CH3O on Ir(211) with 12.8 preadsorbed F atoms per nm², slab area 1.09 × 10⁻¹⁴ cm² per cell by rev-vdW-DF2 (remark: the layer rearranges into a higher form than its reference, and a lower one may exist) -> shortest O–Ir bond length between adsorbate and surface 2.02 angstrom, internal C-H bond length of the adsorbate 1.10 angstrom, internal C-O bond length of the adsorbate 1.45 angstrom